Simulation summary

KGeO₆I (P312) (-1.2% uniaxial strain along [1-100]) was studied in r2SCAN meta-GGA, where its ε(0) equals 6.9.
Within r2SCAN meta-GGA, ZnHfO₃ (R3c) (-0.75% uniaxial strain along [1-100]) is found to have an ε(0) of 27.2.
Within GGA-PBEsol, Y₂Sc₂InN₅ (Immm) (remark: doubtful) is found to have an ε(0) of 74.4.
Within GGA-PBEsol, zinc-blende BeSe is found to have an ε(0) of 7.7.
Within GGA-PBEsol, ordered Ba₂AsBr₀.₅I₀.₅ (R3̄m) (remark: doubtful) is found to have an ε(0) of 14.6.
Within r2SCAN meta-GGA, AcBr₂I (Cmcm) (+3% uniaxial strain along [010], other dimensions held) is found to have an ε(0) of 10.0.
Experimentally, unstrained ZnS (phase not stated) has a static permittivity of 8.7 (polycrystal, static (0 Hz)). Within r2SCAN meta-GGA, 8H-ZnS (+1.6% biaxial strain in the (11-20) plane, other dimensions held) is found to have an ε(0) of 8.9.
Experimentally, unstrained LaAlO3 (perovskite, R-3c) has a static permittivity of 23 (ceramic, at microwave frequency). rhombohedral perovskite LaAlO₃ (-3% biaxial strain in the (0001) plane) was studied in SG4, where its ε(0) equals 26.0.
BaHOBr (P3m1) was studied in r2SCAN meta-GGA, where its ε(0) equals 9.3.
Within GGA-PBEsol, Pb2Sb2O4BrCl (Amm2) (-0.8% uniaxial strain along [001]) is found to have an ε(0) of 27.1.
When Ge3N4 (phase not stated) is measured, the static permittivity is 6.5 (film). Ge3N4 (P31c) was studied in r2SCAN meta-GGA, where its ε(0) equals 9.2.
Measurements on unstrained KCN (Fm-3m) find a static permittivity of 6.15 (298 K, at 2 MHz). Within r2SCAN+D3(BJ), KCN (Pmmn) (+4.5% shear strain between [001] and [100]) is found to have an ε(0) of 4.2.
Sr₂ScNbO₆ (C2/m) (+1.2% shear strain between [001] and [010]) was studied in GGA-PBEsol, where its ε(0) equals 43.6.
KTaF₆ (P4₂/mcm) was studied in r2SCAN meta-GGA, where its ε(0) equals 7.3.
Within GGA-PBEsol, PdSeO₄ (C2/c) is found to have an ε(0) of 6.3.
CaZnGa₄O₈ (F4̄3m) was studied in GGA-PBEsol, where its ε(0) equals 11.8.